With HSE06, we obtain for MgBe2P2 [P-3m1] a theoretical direct band gap of 3.51 eV.